Computed values

- adsorbate-free Al (111) facet, C atom (bonded to 2 O, and to Al of the surface) of intact adsorbed CO2, coverage = 0.91/nm2: r²SCAN+rVV10 (remark: at best metastable, as a reacted form is lower) C-O bond distance 1.30 Å, C–Al bond length to the surface 2.06 Å, height above the topmost non-hydrogen atom of the adsorbate-free surface 1.6 Å
- adsorbate-free Rh (111) facet, C atom (in C4CrO4; bonded to O and Cr) of reacted Cr(CO)6 (split into C4CrO4 (on Rh) and 2 × CO (on Rh)), coverage = 1.01/nm2: r²SCAN+rVV10 (remark: other products may be lower) C-O bond distance 1.14 Å, C-Cr bond distance 1.88 Å, height above the topmost non-hydrogen atom of the adsorbate-free surface 3.8 Å
- α-Al2O3 (R-3c), C on Al's site next to Ca on Al's site, charge -3, C1 symmetry: RPBE at r²SCAN's lattice defect bond length d_C-O (shortest) 1.413 Å
- adsorbate-free Ir (111) facet, C atom (in C11H10Co2O5; bonded to O and Co; one of 3 alike) of the adsorbed product of the step CCTBA → CO* + C11H10Co2O5* (CCTBA dissociates at its Co-C bond), coverage = 0.98/nm2: r²SCAN+rVV10 (remark: the product may have lower forms) C-O bond distance 1.14 Å, C-Co bond distance 1.77 Å, height above the topmost non-hydrogen atom of the adsorbate-free surface 5.5 Å
- bare Pd(111), C atom (in C5O5W; bonded to O and W; one of 2 alike) of reacted W(CO)6 (split into C5O5W (on Pd) and CO (on Pd)), coverage 0.95 per nm²: r²SCAN+rVV10 (remark: other products may be lower) C-O bond distance 1.15 Å, C-W bond distance 2.05 Å, height above the topmost non-hydrogen atom of the adsorbate-free surface 2.5 Å